When an O vacancy near the o-HfO2(100)/a-SiO2 interface (within a-SiO2, 5.9 Å beyond interface 2, first shell of 2 Si) is calculated with HSE06 (remark: one site in one model; a metastable level; this method missed its lab check; includes rebonding), the vertical level above valence band of orthorhombic HfO2 (charge +2 to +1) is 5.25 eV, the relaxation energy after the vertical transition (charge +2 to +1) is 2.90 eV and the mass-weighted displacement ΔQ between the charge states (+2/+1) is 12.4 amu^½ Å.